Computed values

formula, symmetry, case, functional, electric quadrupole splitting at the iridium nucleus [mm/s], electric field gradient (EFG) V_zz at iridium nuclei [×10²¹ V/m²], η_Q(Ir)
IrSc6Sb2, No. 189, Ir-193 Mossbauer data, DFT (r2SCAN), 3.25, 21.1, 0.00